Computed values

Crystal & System & Theory & Remark & Result \\
\hline
an O vacancy with added H and F near the interface of amorphous HfO2 on amorphous In2O3 & 0.6 Å into the amorphous In2O3 from interface 1 & DFT-HSE06 & one site in one model; its depth differs with its charge & spin-only total magnetic moment of the supercell, charge state +2 0.00 Bohr magnetons \\
H interstitial close to the Si(001)/Si$_3$N$_4$ interface & d = 7.2 Å into Si from interface 1, 2-fold Si coordination for q = +1, 1-fold for q = -1 & DFT-HSE06 & one site in one model & spin-only total magnetic moment of the supercell, charge state 0 1 Bohr magnetons; closest-neighbor bond length of the H atom, to Si, charge state 0 1.613 Å; intrinsic atomic orbital charge, H atom, q = 0 -0.11 e; Hirshfeld spin on the main spin-bearing atom, Si, q = 0 0.23 Bohr magnetons \\
interstitial O near the interface of SiO2 on Si(001) under 1.5% biaxial compression & 6.0 Å from interface 1 in a-SiO$_2$, bonded to 2 Si for q = 0 and to 2 Si for q = -2 & DFT-HSE06 & one site in one model & spin-only total magnetic moment of the supercell, charge state -1 1 Bohr magnetons; closest-neighbor bond length of the O atom, to Si, charge state -1 1.663 Å; intrinsic atomic orbital charge, O atom, q = -1 -0.57 e; Hirshfeld spin on the main spin-bearing atom, O, q = -1 0.84 Bohr magnetons \\
single oxygen vacancy with 2 extra F near the amorphous SiO$_2$/amorphous InGaZnO$_4$ heterointerface (model 2) & in the amorphous SiO$_2$, 1.7 Å away from interface 1 & DFT-HSE06 & one site in one model & spin-only total magnetic moment of the supercell, charge state 0 0.00 Bohr magnetons \\
one H2 molecule on free-standing graphene with a single C vacancy & dissociated and chemisorbed & RPBE-D3(0) on r2SCAN+rVV10 geometries & one such state, which may not be the lowest & total spin magnetic moment 2 Bohr magnetons \\
C on Si's site near the interface of nitrided SiO2 on 4H-SiC(11-20) & 0.9 Å into the 4H-SiC from interface 2, at a site bonded to 1 C + 2 N + 1 O & DFT-HSE06 & one site in one model & spin-only total magnetic moment of the supercell, charge state -2 0.00 Bohr magnetons; closest-neighbor bond length of the C atom, to O, charge state -2 1.422 Å; intrinsic atomic orbital charge, C atom, q = -2 -0.02 e \\
Si dangling bond (backed by two Si and one O) with P in place of the Si near the interface of HfO2 on Si(001) & at a depth of 0.5 Å in Si, measured from interface 1 between its upper (001) face and HfO$_2$ & DFT-HSE06 & one site in one model & spin-only total magnetic moment of the supercell, charge state 0 0.00 Bohr magnetons; closest-neighbor bond length of the P atom, to O, charge state 0 1.663 Å; intrinsic atomic orbital charge, P atom, q = 0 0.34 e \\
Ga vacancy near the pseudomorphic Al$_{0.5}$Ga$_{0.5}$N/GaN(0001) interface & interface 2: N-polar GaN(000$\bar{1}$) in contact with Al$_{0.5}$Ga$_{0.5}$N, site 6.0 Å into Al$_{0.5}$Ga$_{0.5}$N with 4 N neighbours & DFT-HSE06 & one site in one model & spin-only total magnetic moment of the supercell, charge state -2 1 Bohr magnetons; shortest N–N internuclear distance across the vacancy with defect charge q = -2 3.54 Å; Hirshfeld spin on the main spin-bearing atom, N, q = -2 0.73 Bohr magnetons \\